Calculated properties

According to PET-OMat-S (machine-learned potential), Ag2CuNi in Cmm2 (2 + 2 superlattice) has a bulk elastic modulus of 118 GPa. According to OFR2, Sr2Ag2PBi in #156 has a DOS near E_F (about ±0.4 eV) of 0.111 states/eV per atom.